DFT results

Task: estimate the r2SCAN-D4//ωB97X-D3(BJ) result for the gas-phase ligand-exchange reaction ZrCl4 + Zn(C2H5)2 → Zr(C2H5)Cl3 + Zn(C2H5)Cl (remark: not checked against measurements).
Answer: ΔrH(298 K) 21.5 kJ mol⁻¹

Q: What does PBE0-D3(BJ) give for the gas-phase reaction GaMe2(tBu) → GaHMe2 + Me2C=CH2 (remark: not checked against measurements)?
A: The ΔH_rxn at 298 K is 90.2 kJ mol⁻¹ and the entropy change of the reaction at 298 K and 1 bar is 152 J/(mol K).

Task: estimate the ωB97M-V//ωB97X-D3(BJ) result for the gas-phase ligand exchange Cu(Me-amd) + Al(CH3)3 → Cu(CH3) + Al(Me-amd)(CH3)2 (Me-amd: N,N'-dimethylacetamidinate) (remark: not checked against measurements).
Answer: ΔrH(298 K) -121.9 kJ mol⁻¹, Gibbs free energy of reaction at 100 °C and 1 bar -113.3 kJ mol⁻¹, Gibbs free energy of reaction at 200 °C and 1 bar -110.9 kJ mol⁻¹, Gibbs free energy of reaction at 300 °C and 1 bar -108.6 kJ mol⁻¹ and Gibbs free energy of reaction at 400 °C and 1 bar -106.2 kJ mol⁻¹

Task: estimate the ωB97M(2)//PBE0-D3(BJ) result for the gas-phase reaction GeH3(SiMe3) → GeH2 + SiHMe3 (remark: not checked against measurements).
Answer: ΔH_rxn at 298 K 165.4 kJ mol⁻¹

Task: estimate the PW6B95-D3(BJ)//ωB97X-D3(BJ) result for the gas-phase ligand exchange SiH3N(CH3)2 + AlI3 → SiH3I + Al(N(CH3)2)I2 (remark: not checked against measurements).
Answer: ΔrH(298 K) 14.1 kJ mol⁻¹

Task: estimate the PBE0-D3(BJ) result for the gas-phase reaction Sc(acac)3 + H2O → Sc(OH)(acac)2 + Hacac (acac: acetylacetonato) (remark: not checked against measurements).
Answer: ΔH_rxn at 298 K 78.1 kJ mol⁻¹ and entropy change of the reaction at 298 K and 1 bar 67 J/(mol K)

Task: estimate the r2SCAN-D4//ωB97X-D3(BJ) result for the gas-phase reaction Si(CH3)2(N(CH3)2)2 + cyclo[OSiH2OSiH2] → Si(CH3)2(N(CH3)2)(OSiH2OSiH2N(CH3)2) (second reactant: a molecular model of a siloxane ring of two Si; surface modeled: silica) (remark: not checked against measurements).
Answer: ΔrH(298 K) -163.8 kJ mol⁻¹

Task: estimate the PBE0-D3(BJ) result for the gas-phase reaction Co(acac)2 + HF → CoF(acac) + Hacac (acac: acetylacetonato) (remark: not checked against measurements).
Answer: ΔH_rxn at 298 K 77.6 kJ mol⁻¹ and entropy change of the reaction at 298 K and 1 bar 64 J/(mol K)

Task: estimate the CCSD(T)//PBE0-D3(BJ) result for the gas-phase reaction InEt2(hmds) + NH3 → InEt2(NH2) + SiMe3(NHSiMe3) (hmds: bis(trimethylsilyl)amido) (remark: not checked against measurements).
Answer: ΔH_rxn at 298 K 28.8 kJ mol⁻¹

Task: estimate the PW6B95-D3(BJ)//ωB97X-D3(BJ) result for the gas-phase protolysis Mo(CH2CHCH2)Cp(CO)2 + CH3OH → Mo(CH3O)Cp(CO)2 + CH3CHCH2 (remark: the same calculation in ωB97M-V missed its lab check on transition metals' reaction enthalpies).
Answer: ΔrH(298 K) 51.3 kJ mol⁻¹

Q: What does ωB97M-V//PBE0-D3(BJ) give for the gas-phase reaction SiH2Br2 → SiHBr2 + H (remark: not checked against measurements)?
A: The ΔrH(298 K) is 376.9 kJ mol⁻¹.

Task: estimate the r2SCAN-D4//ωB97X-D3(BJ) result for the gas-phase addition MoO2F2 + H2O → MoO(OH)2F2 (remark: not checked against measurements).
Answer: ΔrH(298 K) -30.4 kJ mol⁻¹

Q: What does PW6B95-D3(BJ)//ωB97X-D3(BJ) give for the gas-phase ligand exchange MoH2Cp2 + AlH3 → MoH3Cp + AlH2Cp (remark: not checked against measurements)?
A: The ΔrH(298 K) is 244.5 kJ mol⁻¹.

Task: estimate the PBE0-D3(BJ)//ωB97X-D3(BJ) result for the gas-phase protolysis SiH2I2 + N2H4 → SiH2INHNH2 + HI.
Answer: ΔrH(298 K) 16.8 kJ mol⁻¹

Task: estimate the rev-vdW-DF2//PBE0-D3(BJ) result for the gas-phase reaction MoF4 → MoF3 + F.
Answer: ΔrH(298 K) 479.6 kJ mol⁻¹

Task: estimate the ωB97M-V//PBE0-D3(BJ) result for the gas-phase reaction CH2CHCHCH2 → CH2CCCH2 + H2 (remark: not checked against measurements).
Answer: ΔrH(298 K) 213.1 kJ mol⁻¹

Task: estimate the r2SCAN+rVV10//PBE0-D3(BJ) result for the gas-phase reaction Al(acac)I2 → Al(CH3C(O)CHC(CH2)O)I + HI (acac: acetylacetonate) (remark: not checked against measurements).
Answer: ΔrH(298 K) 287.2 kJ mol⁻¹

Task: estimate the CCSD(T)//PBE0-D3(BJ) result for the gas-phase reaction SiHMe(OEt)2 + HF → SiHF(OEt)2 + CH4.
Answer: ΔH_rxn at 298 K -155.2 kJ mol⁻¹

Q: What does r2SCAN-D4//PBE0-D3(BJ) give for the gas-phase reaction Hf(NMe2)3(O2CH) → HfH(NMe2)3 + CO2 (remark: not checked against measurements)?
A: The ΔH_rxn at 298 K is 174.9 kJ mol⁻¹.

Task: estimate the CCSD(T)//PBE0-D3(BJ) result for the gas-phase reaction Cd(NEtMe)2 → CdH(NEtMe) + MeN=CHMe (remark: not checked against measurements).
Answer: ΔH_rxn at 298 K 51.3 kJ mol⁻¹

Task: estimate the ωB97M-V//ωB97X-D3(BJ) result for the gas-phase ligand-exchange reaction Ga(CH3)3 + BCl3 → Ga(CH3)2Cl + BCl2CH3 (remark: not checked against measurements).
Answer: ΔrH(298 K) -91.7 kJ mol⁻¹, Gibbs free energy of reaction at 100 °C and 1 bar -96.3 kJ mol⁻¹, Gibbs free energy of reaction at 200 °C and 1 bar -97.5 kJ mol⁻¹, Gibbs free energy of reaction at 300 °C and 1 bar -98.5 kJ mol⁻¹ and Gibbs free energy of reaction at 400 °C and 1 bar -99.6 kJ mol⁻¹

Task: estimate the ωB97M-V//PBE0-D3(BJ) result for the gas-phase reaction BiH2(NiPr2) → BiH + HNiPr2 (remark: not checked against measurements; spin-orbit coupling is treated only roughly).
Answer: ΔH_rxn at 298 K -35.0 kJ mol⁻¹, ΔG (298 K, 1 bar) -79 kJ mol⁻¹, ΔG (500 K, 1 bar) -109 kJ mol⁻¹ and ΔG (700 K, 1 bar) -138 kJ mol⁻¹

Task: estimate the ωB97M-V//ωB97X-D3(BJ) result for H + MoF5 → HF + MoF4 (abstraction, gas phase) (remark: this method missed its lab check on transition metals' reaction enthalpies).
Answer: ΔrH(298 K) -181.2 kJ mol⁻¹, Gibbs free energy of reaction at 100 °C and 1 bar -195.9 kJ mol⁻¹, Gibbs free energy of reaction at 200 °C and 1 bar -199.3 kJ mol⁻¹, Gibbs free energy of reaction at 300 °C and 1 bar -202.6 kJ mol⁻¹ and Gibbs free energy of reaction at 400 °C and 1 bar -205.5 kJ mol⁻¹

Task: estimate the CCSD(T)//PBE0-D3(BJ) result for the gas-phase reaction Zr(MeCp)2Me(OMe) + NH3 → Zr(MeCp)2Me(NH2) + MeOH (remark: not checked against measurements).
Answer: ΔH_rxn at 298 K 65.1 kJ mol⁻¹

Task: estimate the r2SCAN-D4//ωB97X-D3(BJ) result for the gas-phase oxidative addition IrCp(CO) + NH3 → IrH(NH2)Cp(CO) (remark: the same calculation in ωB97M-V missed its lab check on transition metals' reaction enthalpies; strong spin-orbit coupling is left out).
Answer: ΔrH(298 K) -133.8 kJ mol⁻¹

Q: What does ωB97M-V//PBE0-D3(BJ) give for the gas-phase reaction AlMe2(iPr) → AlHMe2 + propene (remark: not checked against measurements)?
A: The ΔH_rxn at 298 K is 99.7 kJ mol⁻¹, the ΔG (298 K, 1 bar) is 55 kJ mol⁻¹, the ΔG (500 K, 1 bar) is 22 kJ mol⁻¹ and the ΔG (700 K, 1 bar) is -9 kJ mol⁻¹.

Q: What does rev-vdW-DF2//PBE0-D3(BJ) give for the gas-phase reaction CH3CHCH2 → CH2CHCH2 + H?
A: The ΔrH(298 K) is 357.1 kJ mol⁻¹.

Task: estimate the ωB97M-V//PBE0-D3(BJ) result for the gas-phase reaction Si(nBu)(OMe)3 → SiH(OMe)3 + C4H8 (C4H8: 1-butene) (remark: not checked against measurements).
Answer: ΔH_rxn at 298 K 129.9 kJ mol⁻¹, ΔG (298 K, 1 bar) 76 kJ mol⁻¹, ΔG (500 K, 1 bar) 37 kJ mol⁻¹ and ΔG (700 K, 1 bar) -1 kJ mol⁻¹

Task: estimate the PBE0-D3(BJ) result for the gas-phase reaction Co(CH2CHCH2)(CO)3 → Co(CH2CHCH2)(CO)2 + CO (remark: the same calculation in ωB97M-V missed its lab check).
Answer: ΔrH(298 K) 103.1 kJ mol⁻¹ and ΔrS(298 K, 1 bar) 154 J/(mol K)

Q: What does ωB97M(2)//PBE0-D3(BJ) give for the gas-phase reaction ZnHEt → Zn + C2H6 (remark: not checked against measurements)?
A: The ΔH_rxn at 298 K is -44.6 kJ mol⁻¹.

Task: estimate the CCSD(T)//PBE0-D3(BJ) result for the gas-phase reaction Al(EtCp)(CH3)2 → Al(CH3)2 + EtCp (remark: not checked against measurements).
Answer: ΔrH(298 K) 328.5 kJ mol⁻¹

Task: estimate the PBE0-D3(BJ)//ωB97X-D3(BJ) result for the oxidative addition RhCl(CO)(g) + HCl(g) → RhHCl2(CO)(g) (remark: the same calculation in ωB97M-V missed its lab check on transition metals' reaction enthalpies).
Answer: ΔrH(298 K) -90.9 kJ mol⁻¹